| formula | symmetry | system | functional | result |
|---|---|---|---|---|
| ordered PtSe1.2Te0.8 | P3m1, no. 156 | - | DFT (LDA) | density of states within about 0.4 eV of the Fermi level 0.347 states/eV per atom |
| Ru2Co2Ni | P2/m | - | PBEsol+SOC | density of states within about 0.4 eV of the Fermi level 1.273 states/eV per atom; largest spin moment on one atom 1.706 μB; largest orbital moment on one atom, in size 0.080 μB; energy of mixing from Ru2Co3 and Ru2Ni3 in the R-3m structure 2.242 meV/atom |
| intermetallic Ca10CuAg | I4/mmm, no. 139 | +2.4% (110) biaxial strain | hybrid DFT (HSE06) | density of states within about 0.4 eV of the Fermi level 0.833 states/eV per atom; energy relative to the unstrained cell 6.248 meV/atom; mean in-plane stress, positive in tension 1.012 GPa |
| intermetallic PdInSn | F-43m, no. 216 | - | DFT (PBEsol) | density of states within about 0.4 eV of the Fermi level 0.362 states/eV per atom |